Calculated properties

Si (space group Fd-3m, no. 227), tantalum interstitial at the 30° Shockley partial, Burgers vector 1/6⟨112⟩, line along ⟨110⟩, glide plane (111), core structure: glide set, with its core atoms paired along the line, one defect per 15.4 Å of line by dielectric-dependent r2SCAN hybrid on r2SCAN geometries (remark: the same calculation in r2SCAN missed its lab check) => binding energy to the dislocation (positive if they attract, Fermi level at mid-gap, charge +1 at the core and 0 in the bulk) 0.27 eV
GaAs (space group F-43m), O on As's site at the As core of the 30° Shockley partial, Burgers vector 1/6⟨112⟩, line along ⟨110⟩, glide plane (111), core structure: glide set, with its core atoms paired along the line, one defect per 16.0 Å of line by HSE06 on r2SCAN geometries (remark: the same calculation in r2SCAN missed its lab check in Si; includes the potential of a charged line, which depends on the cell) => binding energy to the dislocation (positive if they attract, Fermi level 0.12 eV above the valence band) 0.58 eV, binding energy to the dislocation (positive if they attract, Fermi level 0.93 eV above the valence band) 2.20 eV